DFT results

| Crystal | Space group | Case | Theory | Remark | ΔE_f [eV per atom] | experiment |
|---|---|---|---|---|---|---|
| strontium zinc arsenide (SrZn₂As₂) | P4/nmm | - | GGA-PBE | doubtful: it includes the strain energy of another functional's geometry | -0.47 | - |
| ordered RuBr₁.₅I₁.₅ | Amm2 | - | PBE+D3(BJ) | - | -0.45 | - |
| ordered Ta₀.₄Nb₀.₆C | C2/m | - | MACE-MPA-0 (machine-learned potential) | - | -0.59 | - |
| GaAl2P2As | Imm2 | - | PET-OMat-S (machine-learned potential) | - | -0.51 | - |
| ordered Sn₁.₅Ge₀.₅C | P3m1 | - | PET-OMat-S (machine-learned potential) | - | 0.72 | - |
| Al3GaH12 | R-3m | - | GGA-PBEsol | - | 0.04 | - |
| YSnGe | Cmcm | - | vdW-DF-cx | doubtful: it includes the strain energy of another functional's geometry | -0.63 | - |
| CoGeNiSi | P2₁ | - | LDA | doubtful: it includes the strain energy of another functional's geometry | -0.43 | - |
| intermetallic AuAgHg₂ | Pmm2 | - | r²SCAN | doubtful: it includes the strain energy of another functional's geometry | 0.08 | - |
| CuGaSeTe | Cc | - | GGA-PBEsol | - | -0.34 | - |
| GeNi₂Pt₂Si₃ | P4mm | - | r²SCAN | doubtful: it includes the strain energy of another functional's geometry | -0.36 | - |
| Al₃N₂Sb | P3m1 | - | vdW-DF-cx | - | -0.91 | - |
| rock-salt AgBr | Fm-3m | - | MS2 | - | -0.29 | formation enthalpy = -100 kJ/mol (NaCl type) |
| Mg₂OSe₆Sn | - | 2D slab | r²SCAN+D3(BJ) | doubtful: it includes the strain energy of another functional's geometry | -0.52 | - |
| Ru3SnC | Pm-3m | - | PET-OMat-S (machine-learned potential) | - | 0.04 | - |
| Er3Co11B4 | P6/mmm | - | GGA-PBE | - | -0.39 | - |